Simulation summary

When the SiOC(CH3)(CHC(CH3)(O)) surface species on (011)-oriented, Si-terminated PtSi (axes chosen so that b < a < c) is calculated with rev-vdW-DF2 (remark: this method missed its lab check), the ΔE_form (ref. CH4(g), H2O(g), SiH4(g), H2(g)) is 3.00 eV. When the cyclic adsorbate cyclo[CCCH2CH2CH(O)CH] on a Ru(0001) slab is calculated with r2SCAN+rVV10//rev-vdW-DF2 (remark: the same calculation in rev-vdW-DF2 missed its lab check), the formation energy w.r.t. H2O(g) + CH4(g) + H2(g) is 5.95 eV. We ran DD-PBE0 on one added water molecule (whole or as two hydroxyls) in amorphous In-Ga oxide (In:Ga = 1:1) (at a site beside a void where it rests at charge 0 as two hydroxyls, with O bonded to Ga at 1.87 Å, In at 2.08 Å, and O bonded to Ga at 2.03 Å, In at 2.17 Å, Fermi level at the conduction band minimum, against water vapour) (remark: a learned potential made the glass; not checked against measurements, and a related check on crystals missed; without dispersion; one site in one model) and found that its defect formation energy E^f[X^q] for q = 0 is -0.61 eV. We ran r2SCAN+rVV10//rev-vdW-DF2 on cyclo[CH(SiH2)CHCHCHCH]* on Si-terminated NbSi2(10-12) (remark: the same calculation in rev-vdW-DF2 missed its lab check) and found that its formation energy w.r.t. SiH4(g) + CH4(g) + H2(g) is 4.59 eV. We ran DFT-r2SCAN on interstitial F in amorphous In-Ga-Zn oxide (In:Ga:Zn = 3:1:2) (mean over sites, Fermi level at the conduction band minimum, against ½F2) (remark: a learned potential made the glass; not checked against measurements) and found that its defect formation energy E^f[X^q] for q = -1 is -3.02 eV. When interstitial Cl in a-InGaZnO4 cooled at a rate of 270 K ps⁻¹ (vs. ½Cl2, Fermi level set to the CB edge, relaxed site structure for q = -1: twofold-coordinated chloride, r(Cl–In) = 2.48 Å and 2.90 Å) is calculated with DFT-HSE06 (remark: a learned potential made the glass; not checked against measurements; one site in one model), the defect formation energy E^f[X^q] for q = -1 is -1.67 eV. When a missing oxygen atom near the interface of o-Hf0.5Zr0.5O2(100) on a-SiO2 (3.0 Å into the orthorhombic Hf0.5Zr0.5O2 from interface 2, at a site bonded to 2 Hf + 1 Zr, Fermi level at the VBM of orthorhombic Hf0.5Zr0.5O2, against O2 molecules) is calculated with DFT-HSE06 (remark: one site in one model; not checked against measurements), the E^f (q = +2) is -2.64 eV and the E^f (q = +1) is 1.58 eV. We ran HISS on an O vacancy near the interface of amorphous HfO2 on monolayer WSe2 (a-HfO2, distance to interface 2: 6.3 Å, site coordination: 3 Hf, E_F = E_VBM(ML WSe2), reference: O2 molecule) (remark: one site in one model; the defect moves or rebonds away from this site; not converged with the cell's size; a lower structure may be missing; not checked against measurements) and found that its E^f (q = +2) is 1.38 eV. We ran DFT-HSE06 on an O vacancy near the interface of HfO2/SiO2 on Si(001) (3.5 Å into the amorphous HfO2 from interface 2, the first interface of SiO2 with HfO2, at a site bonded to 3 Hf, Fermi level at the VBM of Si, against O2 molecules) (remark: one site in one model; the defect moves or rebonds away from this site; a lower structure may be missing; not checked against measurements) and found that its E^f (q = +2) is 3.10 eV. We ran optB88-vdW//rev-vdW-DF2 on Co(C2H4)* on Co(0001) (remark: the same calculation in rev-vdW-DF2 missed its lab check) and found that its reaction energy of formation from solid cobalt, gaseous CH4 and gaseous H2 is 2.08 eV. When interstitial O in amorphous In-Ga-Zn oxide (In:Ga:Zn = 4:2:3) (at a site where it rests at charge 0 as a peroxide ion, with O bonded to In at 2.12 Å, In at 2.20 Å, In at 2.55 Å, and O bonded to Zn at 1.94 Å, In at 2.18 Å, Ga at 2.23 Å, Fermi level at the conduction band minimum, against ½O2) is calculated with DFT-HSE06 (remark: a learned potential made the glass; not checked against measurements, and a related check on crystals missed; one site in one model; includes a lasting rearrangement of the glass), the defect formation energy E^f[X^q] for q = -2 is -0.77 eV. We ran DFT-r2SCAN on substitutional N on the O site in amorphous In-Zn-O (In:Zn = 1:1) (on a threefold O site with Zn (1.87, 1.95 Å) and In (2.03 Å) neighbors in the defect-free host, Fermi energy at the conduction band edge, with respect to ½N2 and ½O2) (remark: a learned potential made the glass; not checked against measurements, and a related check on crystals missed; a single hole may be bound too weakly; one site in one model) and found that its defect formation energy E^f[X^q] for q = 0 is 4.29 eV. When a Si vacancy close to the interface of a Si0.5Ge0.5 epilayer pseudomorphically strained to Si(001) (3.5 Å into the Si0.5Ge0.5 from interface 1, at a site bonded to 2 Ge + 2 Si, Fermi level at the VBM of Si0.5Ge0.5, against Si) is calculated with HISS (remark: one site in one model; not checked against measurements), the E^f (q = 0) is 3.86 eV, the E^f (q = -1) is 4.37 eV and the E^f (q = -2) is 5.16 eV. We ran r2SCAN+rVV10//rev-vdW-DF2 on Ta(N(CH3)2)2 on Si-terminated TaSi2(10-12) (remark: the same calculation in rev-vdW-DF2 missed its lab check) and found that its E_f (vs. Ta(s), CH4(g), NH3(g), H2(g)) is 1.79 eV. When an interstitial O2 molecule in a-InGaZnO of composition In:Ga:Zn = 5:1:3 (at a site beside a void where it rests at charge -1 as a superoxide ion, with O bonded to In at 2.46 Å, and O bonded to Zn at 2.09 Å, Zn at 2.16 Å, Fermi level at the conduction band minimum, against O2 gas) is calculated with HSE06 (relaxed in HSE06) (remark: a learned potential made the glass; not checked against measurements, and a related check on crystals missed; without dispersion; one site in one model), the defect formation energy E^f[X^q] for q = -1 is 0.44 eV and the defect formation energy E^f[X^q] for q = -2 is 0.13 eV. We ran optB88-vdW//rev-vdW-DF2 on COH adsorbed on Si-terminated Mo3Si(110) (remark: the same calculation in rev-vdW-DF2 missed its lab check) and found that its formation energy w.r.t. CH4(g) + H2O(g) + H2(g) is 2.05 eV. When atomic Ni adsorbed on Al/Ni-terminated NiAl(110) precovered with 2.4 Ni(Cp) per nm² (1.64 nm² cell) is calculated with r2SCAN+rVV10//rev-vdW-DF2 (remark: the same calculation in rev-vdW-DF2 missed its lab check on clean surfaces), the ΔE_form vs. Ni(s) is 0.67 eV. When CHOH* on Mo(110) is calculated with optB88-vdW//rev-vdW-DF2 (remark: the same calculation in rev-vdW-DF2 missed its lab check; some starts fell apart, so it may be short-lived), the formation energy w.r.t. CH4(g) + H2O(g) + H2(g) is 0.99 eV. We ran DFT-r2SCAN on an interface-adjacent O vacancy in the SiO2/4H-SiC(11-20) heterostructure (3.1 Å into the amorphous SiO2 from interface 1, at a site bonded to 2 Si, Fermi level at the VBM of 4H-SiC, against O2 molecules) (remark: one site in one model; not checked against measurements) and found that its E^f (q = 0) is 5.22 eV. When Sc(acac) adsorbed on Al/Sc-terminated Al3Sc(111) (acac: acetylacetonate) is calculated with optB88-vdW//rev-vdW-DF2 (remark: the same calculation in rev-vdW-DF2 missed its lab check), the E_f (vs. Sc(s), CH4(g), H2O(g), H2(g)) is 1.75 eV. We ran rev-vdW-DF2 on cyclo[C(CH3)(SiH)CHCHCHCH] adsorbed on Si-terminated HfSi(210) (axes b < c < a) (remark: this method missed its lab check) and found that its formation energy w.r.t. CH4(g) + SiH4(g) + H2(g) is 5.21 eV. We ran rev-vdW-DF2 on MoCl2 adsorbed on the Mo/N-terminated (001) surface of β-Mo2N (remark: this method missed its lab check) and found that its reaction energy of formation from solid molybdenum, gaseous HCl and gaseous H2 is -2.62 eV. We ran RPBE//rev-vdW-DF2 on Rh(C2H4)2Cp adsorbed on Rh(111) precovered with 12.7 H per nm² (1.57 nm² cell) (remark: the same calculation in rev-vdW-DF2 missed its lab check on clean surfaces) and found that its formation energy (against Rh(C2H4)2Cp(g)) is 0.62 eV and its coverage-induced change in adsorption energy from the clean surface (positive if weaker) is 0.35 eV. We ran optB88-vdW//rev-vdW-DF2 on CH2NCC adsorbed on Ni/Si-terminated NiSi(111) (remark: the same calculation in rev-vdW-DF2 missed its lab check) and found that its formation energy w.r.t. CH4(g) + NH3(g) + H2(g) is 4.50 eV.